{"compound": "lone Sn in HfO2 at Δμ(O) = −3 eV", "method": "r2SCAN (Freysoldt)", "remark": "Fermi level 2 eV below the conduction edge", "formation energy [eV]": 0.578}